Simulation summary

Task: estimate the PBE0-D3(BJ) result for gaseous [Ta(OH)5]2.
Answer: shortest center-to-ligand Ta-O distance 1.895 angstrom, upper end of the range of central Ta to ligand O distances 2.210 angstrom, IAO partial charge of the central Ta atom 1.92 e, Bader partial charge on the Ta centre 3.10 e and through-space distance between the two central atoms 3.443 angstrom

Q: What does ωB97X-D3(BJ) give for gaseous TaO(OMe)2⁻ (singlet, anion of: dimethoxooxotantalum)?
A: The shortest center-to-ligand Ta-O distance is 1.747 angstrom, the longest Ta–O distance from the central atom to a ligand is 1.943 angstrom, the smallest O–Ta–O bond angle is 116 degrees and the largest O–Ta–O bond angle is 129 degrees.

Q: What does ωB97X-D3(BJ) give for gaseous TaO2(OH) (name: hydroxodioxotantalum)?
A: The shortest center-to-ligand Ta-O distance is 1.735 angstrom, the longest Ta–O distance from the central atom to a ligand is 1.923 angstrom, the smallest O–Ta–O bond angle is 109 degrees and the largest O–Ta–O bond angle is 112 degrees.

Task: estimate the ωB97X-D3(BJ) result for gaseous Ta(OEt)5 (name: pentaethoxotantalum).
Answer: shortest center-to-ligand Ta-O distance 1.910 angstrom, longest Ta–O distance from the central atom to a ligand 1.920 angstrom, smallest O–Ta–O bond angle 86 degrees and largest O–Ta–O bond angle 173 degrees

Q: What does PBE0-D3(BJ) give for gaseous TaO(OEt)3?
A: The shortest center-to-ligand Ta-O distance is 1.726 angstrom, the upper end of the range of central Ta to ligand O distances is 1.887 angstrom, the IAO partial charge of the central Ta atom is 1.75 e and the Bader partial charge on the Ta centre is 2.85 e.

Q: What does PBE0-D3(BJ) give for gaseous Ta(OH)5?
A: The shortest center-to-ligand Ta-O distance is 1.890 angstrom, the upper end of the range of central Ta to ligand O distances is 1.938 angstrom, the IAO partial charge of the central Ta atom is 1.93 e and the Bader partial charge on the Ta centre is 3.07 e.